| compound | space group | method | result |
|---|---|---|---|
| Ag2BaBi2Ca | P-3m1, no. 164 | HSE06+D3 | computed minimum direct energy gap 0.19 eV; theoretical density 8.17 g/cm^3 |
| CeMgF6 | Fm-3m | r²SCAN | theoretical density 3.24 g/cm^3; energy relative to the most stable decomposition products 40 meV per atom; cohesive energy (E_coh) 5.26 eV per atom |